Q: What does r2SCAN give for K2RuO4 [Pnma]?
A: The electron effective mass m* is 42.00 mₑ.

Task: estimate the r2SCAN result for tetragonal ScZrAl [I4mm].
Answer: number of electrons in occupied 3d states per Sc atom 1.8, scandium 3d band centre (filled states only, Fermi level at zero) -1.29 eV, number of electrons in occupied 4d states per Zr atom 3.2, zirconium 4d band centre (filled states only, Fermi level at zero) -1.48 eV, number of electrons in occupied 3p states per Al atom 2.4 and aluminum 3p band centre (filled states only, Fermi level at zero) -2.55 eV

Task: estimate the r²SCAN+rVV10 result for triclinic Sn3Bi8 [P-1].
Answer: number of electrons in occupied 6p states per Bi atom 3.1 and bismuth 6p band centre (filled states only, Fermi level at zero) -2.71 eV

Task: estimate the r²SCAN+rVV10 result for Cs2CuI2Cl4 [I4/mmm].
Answer: hole effective density of states (Nv) at room temperature 1.7e+20 per cm³, energy separation to the next valence band of the same spin 0.25 eV and absolute energy difference between the majority- and minority-spin VBMs 0.25 eV

Task: estimate the r²SCAN+rVV10 result for triclinic C13H9BrO [P-1].
Answer: conduction-band effective mass at 19° from the normal to the (001) plane 12 mₑ and effective mass m_n* for electrons 26° away from [110] 28 mₑ

Task: estimate the r2SCAN result for monoclinic trilithium niobate [C2/m].
Answer: stiffness matrix element C44 84.5 GPa, stiffness matrix element C55 68.4 GPa, stiffness matrix element C66 19.4 GPa, stiffness matrix element C15 26.5 GPa, stiffness matrix element C25 22.5 GPa and stiffness matrix element C35 5.5 GPa

Task: estimate the r2SCAN result for orthorhombic Zr3Sn [Pmmn].
Answer: average Bader charge of Zr 0.53 e and average Bader charge of Sn -1.59 e

Task: estimate the r2SCAN result for cubic Nb6InSn [Pm-3].
Answer: avg. Bader vol. (Nb) 17.7 Å³, avg. Bader vol. (In) 20.8 Å³ and avg. Bader vol. (Sn) 22.2 Å³

Task: estimate the HSE06 result for triclinic C44H28LiN4 [P-1].
Answer: computed minimum direct band gap 1.05 eV

Q: What does r²SCAN+rVV10 give for monoclinic Rb3NaCu2P2 [Pm]?
A: The average Bader charge of Rb is 0.71 e, the average Bader charge of Na is 0.80 e, the average Bader charge of Cu is -0.10 e and the average Bader charge of P is -1.38 e.

Q: What does r2SCAN give for orthorhombic Ba3Ir3In [Cmcm]?
A: The DOS at the Fermi level (SOC included) is 0.51 per eV per atom.

Task: estimate the r2SCAN result for La2Pd4InAl [P-3m1].
Answer: average Bader charge of La 1.55 e, average Bader charge of Pd -1.13 e, average Bader charge of In 0.28 e and average Bader charge of Al 1.13 e